Computed values

- In2AlP2As (#44), lattice parameters set to In2GaP2As values: mBJ directionally averaged hole effective mass (harmonic mean) 0.299 mₑ
- ScPbPCl2 (#187): rVV10 directionally averaged hole effective mass (harmonic mean) 1.311 mₑ
- GeSi5N8 (Pm), +0.8% biaxial strain in the (010) plane: DFT-LDA directionally averaged hole effective mass (harmonic mean) 1.118 mₑ, energy difference ΔE with respect to the unstrained lattice 2.180 meV per atom, mean in-plane stress σ_∥ (positive = tensile) 4.282 GPa
- GeTiO4 (Pmn21), on the lattice of GeSiO4: DFT-LDA directionally averaged hole effective mass (harmonic mean) 1.972 mₑ
- Zr3Si5C8 (#156), ε_[0001] = -1%, uniaxial: r²SCAN directionally averaged hole effective mass (harmonic mean) 0.391 mₑ
- rhombohedral perovskite AlBiO3: GGA-PBE directionally averaged hole effective mass (harmonic mean) 1.698 mₑ
- WMo3S8 (Imm2), +2.4% biaxial strain in the (010) plane: PBE+D3(BJ) directionally averaged hole effective mass (harmonic mean) 0.611 mₑ, energy difference ΔE with respect to the unstrained lattice 16.91 meV per atom, mean in-plane stress σ_∥ (positive = tensile) 6.404 GPa
- ScPb2NbO6 (#25), ε_[010] = +1.6%, uniaxial: r²SCAN (remark: doubtful) directionally averaged hole effective mass (harmonic mean) 0.572 mₑ
- InSbSe2Te (#160): DFT-LDA (remark: doubtful: the gap is so narrow that the bands may be inverted) directionally averaged hole effective mass (harmonic mean) 0.262 mₑ
- YAl3O6 (#12), -3.6% biaxial strain in (001), no Poisson relaxation: GLLB-SC (remark: doubtful) directionally averaged hole effective mass (harmonic mean) 1.584 mₑ
- aragonite calcium carbonate (#62): DFT-LDA (remark: doubtful) directionally averaged hole effective mass (harmonic mean) 1.465 mₑ
- MgZnO2 (#156), ε_[11-20] = -2.25%, uniaxial: GGA-PBE directionally averaged hole effective mass (harmonic mean) 0.876 mₑ, energy difference ΔE with respect to the unstrained lattice 2.550 meV per atom, tension-positive uniaxial stress -2.884 GPa